First-principles data

PW91 run on Y3In2Al3N8 (yttrium indium aluminum nitride) (space group Cm), -1.6% biaxial strain in the (001) plane (remark: doubtful) finished: electron band mass = 0.49 m0